According to DFT (r2SCAN), a Ga atom (bonded to 5 O; 2.44 Å from the defect) at an O vacancy holding one H (charge +1; as H on metal; the missing O was bonded to 2 Ga; nearest metals Ga at 1.8 Å, Ga at 2.4 Å, Zn at 2.7 Å, Ga at 2.9 Å and Zn at 3.0 Å) in a-InGaZnO (In:Ga:Zn = 1:4:1) (remark: such values missed their lab check; a learned potential made the glass) has a quadrupole coupling C_Q of ⁷¹Ga of 29.4 MHz and a field-gradient asymmetry η of 0.16.
According to HSE06 on r2SCAN geometries, a Ga atom (bonded to 4 O; 2.35 Å from the defect) at an O vacancy holding two H (charge +2; as one H on metal and a hydroxyl; the missing O was bonded to 1 In, 1 Ga and 1 Zn; nearest metals Ga at 1.7 Å, In at 2.3 Å, Zn at 2.4 Å, In at 3.3 Å and Zn at 3.4 Å) in a-InGaZnO (In:Ga:Zn = 2:1:2) (remark: such values missed their lab check; a learned potential made the glass) has a quadrupole coupling C_Q of ⁷¹Ga of 30.1 MHz.
According to LAK on r2SCAN geometries, a Ga atom (bonded to 4 O at 1.82 to 1.86 Å) in amorphous In-Ga oxide (In:Ga = 1:5) (defect-free, quenched sample 5) (remark: such values missed their lab check; a learned potential made the glass) has a quadrupole coupling C_Q of ⁷¹Ga of -17.4 MHz.
According to DFT (r2SCAN), a Ga atom (bonded to 5 O; 3.56 Å from the defect) at interstitial H (charge +1; as a hydroxyl; nearest metals Ga at 2.3 Å, Ga at 2.6 Å, Ga at 2.7 Å, Ga at 2.7 Å and Ga at 2.9 Å) in amorphous Ga2O3 (remark: such values missed their lab check; a learned potential made the glass) has a quadrupole coupling C_Q of ⁷¹Ga of 12.5 MHz and a field-gradient asymmetry η of 0.66.